First-principles data

Si(100)-(2×1) with the dangling bond of every dimer atom saturated by one H, C atom (in C10H24MoN3; bonded to N and 3 C; one of 2 alike) of the adsorbed product of the step Si-H* + Mo(NtBu)2(NMe2)2 → Si-Mo(NtBu)2(NMe2)* + HNMe2, coverage 0.85 per nm² by PBEsol ΔSCF on r²SCAN+rVV10 geometries (remark: not checked against measurements; the product may have lower forms) → core-level C 1s binding-energy shift (relative to C bonded to N and 3 C in gaseous Mo(NtBu)2(NMe2)2) -0.29 eV
uncovered (110) face of molybdenum, C atom (bonded to 3 H and Pt, and to 2 Mo of the surface) of intact adsorbed Pt(MeCp)Me3, coverage 0.89 per nm² by RPBE ΔSCF on r²SCAN+rVV10 geometries (remark: not checked against measurements; partly dissociated, with a bond stretched by over 18%) → C 1s core-electron binding energy shift ΔCEBE relative to C with 3 H and Pt as bonded neighbours in Pt(MeCp)Me3 vapour, after adding the work function of the surface without the adsorbate -0.80 eV
bare Ru(0001), C atom (bonded to H and 2 O) of intact adsorbed HCOOH, coverage 0.99 per nm² by RPBE ΔSCF on r²SCAN+rVV10 geometries (remark: not checked against measurements; at best metastable, as a reacted form is lower) → C 1s binding energy shift vs. gaseous HCOOH (reference C bonded to H and 2 O) after adding the work function of the surface without the adsorbate -3.35 eV
bare AlN(10-10) surface, C atom (in C4H13N2Si; bonded to 3 H and N; one of 4 alike) of reacted SiH(NMe2)3 (split into C4H13N2Si (on Al and N) and C2H6N (on Al)), coverage 1.08 per nm² by r²SCAN ΔSCF on r²SCAN+rVV10 geometries (remark: not checked against measurements; other products may be lower) → ΔEB(C 1s) relative to gas-phase 3DMAS (C bound to 3 H and N) -0.22 eV, initial-state C 1s binding-energy shift vs. C bound to 3 H and N in gas-phase tris(dimethylamino)silane (TDMAS) 0.81 eV, final-state (screening) part of the C 1s shift (relative to C bonded to 3 H and N in gaseous SiH(NMe2)3) -1.03 eV
am-SiO2 with a surface concentration of 4.1 Si-CH3 moieties per nm², C atom (in C2H4O; bonded to 3 H and C) of reacted MeCHO (turned into C3H7O (with CH3 from the slab, on Si)), coverage 0.69 per nm² by r²SCAN ΔSCF on r²SCAN+rVV10 geometries (remark: not checked against measurements; one small patch, and a learned potential made the glass; other products may be lower) → core-level C 1s binding-energy shift (relative to C bonded to 3 H and C in gaseous MeCHO) -1.87 eV, initial-state part of the C 1s shift (relative to C bonded to 3 H and C in gaseous MeCHO) -0.93 eV, final-state (screening) part of the C 1s shift (relative to C bonded to 3 H and C in gaseous MeCHO) -0.94 eV
clean (001) face of HfO2 in the monoclinic phase, C atom (bonded to 3 H and C) of intact adsorbed EtOH, coverage 0.95 per nm² by r²SCAN ΔSCF on r²SCAN+rVV10 geometries (remark: not checked against measurements; the surface is metastable, as it has a lower form; at best metastable, as a reacted form is lower) → core-level C 1s binding-energy shift (relative to C bonded to 3 H and C in gaseous EtOH) 0.26 eV, initial-state part of the C 1s shift (relative to C bonded to 3 H and C in gaseous EtOH) 1.40 eV, final-state (screening) part of the C 1s shift (relative to C bonded to 3 H and C in gaseous EtOH) -1.14 eV
4H-carborundum, missing C atom paired with F on the C site (V(C)–F(C)), 4H polytype, charge +3, on the C site with 4 Si at 1.89 Å and the C site with 4 Si at 1.88 to 1.90 Å, atom: C with 4 Si at 1.84 to 1.92 Å, 3.0 Å from the defect by r²SCAN ΔSCF (remark: such values missed their lab check) → C 1s core-level shift relative to the same site in the perfect crystal 1.43 eV, C 1s core-level binding energy shift relative to the average over C sites in the perfect crystal 1.40 eV, initial-state contribution to the C 1s core-level shift relative to the same site in the perfect crystal 1.50 eV, final-state term of the C 1s CLS (referenced to the equivalent site in the defect-free bulk) -0.07 eV
SiO2/4H-SiC structure with polar interfaces, C atom (bonded to 1 H at 1.11 Å and 3 Si at 1.90 to 1.91 Å; bonded to the added H; 3.6 Å into the 4H-SiC from the interface at the Si face (0001) of 4H-SiC) at interstitial H (charge +1; 4.5 Å into the 4H-SiC from the interface at the Si face (0001) of 4H-SiC) in a stack by r²SCAN ΔSCF on HSE06 geometries (remark: atoms' shifts narrowly missed their lab check; one small model of the interface) → C 1s core-level shift relative to the mean binding energy inside defect-free 4H-SiC 1.28 eV
bare alpha-Al2O3 (0001), C atom (bonded to 3 H and O) of intact adsorbed MeOH, coverage 0.73 per nm² by PBEsol ΔSCF on r²SCAN+rVV10 geometries (remark: not checked against measurements) → C 1s binding energy shift relative to C bonded to 3 H and O in gas-phase methanol 0.16 eV
surface-hydroxylated anatase TiO2(001) (4.7 OH_t/nm²), C atom (in C9H21O6Ti; bonded to 3 H and C; one of 6 alike) of the adsorbed product of the step O-Ti(OiPr)3* + O3 → O-Ti(OiPr)2(OCMe2-OOOH)* (earlier: Ti(OiPr)4 binds at O-H and loses OiPr as iPrOH), coverage 0.78 per nm² by PBEsol ΔSCF on r²SCAN+rVV10 geometries (remark: not checked against measurements; the real surface's full reconstruction is left out; the product may have lower forms) → core-level C 1s binding-energy shift (relative to C bonded to 3 H and C in gaseous Ti(OiPr)4) -0.28 eV
β-Si3N4(0001) with 6.0 NH2 and 6.0 NH per nm², C atom (bonded to O and 2 C) of intact adsorbed hexafluoroacetylacetone (enol), coverage 0.67 per nm² by PBEsol ΔSCF on r²SCAN+rVV10 geometries (remark: not checked against measurements; at best metastable, as a reacted form is lower) → chemical shift in C 1s binding energy against C bonded to O and 2 C in gaseous 1,1,1,5,5,5-hexafluoro-2,4-pentanedione (bonds of 1.23, 1.43 and 1.54 Å to heavy atoms) -4.22 eV
uncovered (110) face of tungsten, C atom (in C10H9ClHf; bonded to H, 2 C and Hf, and to W of the surface; one of 2 alike) of reacted HfCp2Cl2 (split into C10H9ClHf (on W), H (on W) and Cl (on W)), coverage 0.88 per nm² by RPBE ΔSCF on r²SCAN+rVV10 geometries (remark: not checked against measurements; other products may be lower) → core-level C 1s binding-energy shift (relative to C bonded to H, 2 C and Hf in gaseous HfCp2Cl2, after adding the adsorbate-free surface's work function) -1.00 eV